Computed values

At the r2SCAN ΔSCF level, S on O's site next to S on O's site in β-Ga2O3 (space group C2/m) (charge +2, on the O site with 3 Ga at 1.84 to 1.94 Å, atom: S with 1 S at 2.06 Å and 3 Ga at 2.27 to 2.60 Å, part of the defect) (remark: such values missed their lab check, which had only other elements) shows a core-level S 2p binding-energy shift (relative to S on O's site at charge 0) of 2.47 eV, an initial-state part of the S 2p shift (relative to S on O's site at charge 0) of 2.57 eV and a final-state (screening) part of the S 2p shift (relative to S on O's site at charge 0) of -0.10 eV.
At the r2SCAN ΔSCF level, S on O's site next to S on O's site in monoclinic HfO2 (space group P21/c) (charge 0, on the O site with 3 Hf at 2.04 to 2.14 Å, atom: S with 5 Hf at 2.39 to 3.25 Å, 7 O at 2.72 to 3.02 Å and 1 S at 2.92 Å, part of the defect) (remark: such values missed their lab check, which had only other elements) shows a core-level S 2p binding-energy shift (relative to S on O's site at charge 0) of 0.08 eV, an initial-state part of the S 2p shift (relative to S on O's site at charge 0) of 0.15 eV and a final-state (screening) part of the S 2p shift (relative to S on O's site at charge 0) of -0.07 eV.
At the HSE06 ΔSCF on r2SCAN geometries level, the $\mathrm{S_{As}}$-$\mathrm{Sn_{Ga}}$ associate in cubic GaAs (charge 0, atom: S with 3 Ga at 2.36 to 2.37 Å, part of the defect) (remark: such values missed their lab check, which had only other elements; one k-point can split like atoms by about 0.3 eV) shows a core-level S 2p binding-energy shift (relative to S on As's site at charge +1) of -1.24 eV.
At the r2SCAN ΔSCF on HSE06+D3(BJ) geometries level, an S atom (bonded to 3 Mo at 2.35 to 2.36 Å; 1.0 Å from the defect's centre; 1.6 Å into the monolayer MoS2 from the interface) at an S vacancy (charge 0; 1.5 Å into the monolayer MoS2 from the interface) in a stack of a-SiO$_2$ on monolayer MoS$_2$ (remark: atoms' shifts narrowly missed their lab check; one small model of the interface; includes a wider rearrangement of the stack; atoms move off their sites) shows a core-level S 2p binding-energy shift (relative to the same atom without the defect) of -0.09 eV.
According to PBEsol ΔSCF on HSE06+D3(BJ) geometries, an S atom (bonded to 3 Mo at 2.39 Å; 3.1 Å from the defect's centre; 1.5 Å into the monolayer MoS2 from the interface) at an O dangling bond (backed by two Al) (charge -1; 1.1 Å into the amorphous Al2O3 from the interface) in a stack of a-Al$_2$O$_3$ on monolayer MoS$_2$ (remark: atoms' shifts narrowly missed their lab check; one small model of the interface; includes a wider rearrangement of the stack) has a core-level S 2p binding-energy shift (relative to the same atom without the defect) of -0.29 eV, an initial-state part of the S 2p shift (relative to the same atom without the defect) of -0.27 eV and a final-state (screening) part of the S 2p shift (relative to the same atom without the defect) of -0.02 eV.
According to PBEsol ΔSCF on r2SCAN geometries, the $\mathrm{Ta_{W}}$-$\mathrm{H_{i}}$ associate in 2H-WS$_2$ (space group P6$_3$/mmc) (2H polytype, at the measured lattice, charge 0, atom: S with 2 W at 2.41 Å and 1 Ta at 2.42 Å, 2.4 Å from the defect) (remark: such values missed their lab check, which had only other elements) has a core-level S 2p binding-energy shift (relative to the perfect crystal) of -0.24 eV.
According to HSE06 ΔSCF on r2SCAN geometries, the $\mathrm{S_{N}}$-$\mathrm{Si_{B}}$ associate in zinc-blende BN (charge 0, atom: S with 3 B at 1.78 to 1.79 Å and 1 Si at 2.12 Å, part of the defect) (remark: such values missed their lab check, which had only other elements) has a core-level S 2p binding-energy shift (relative to S on N's site at charge +1) of -1.29 eV.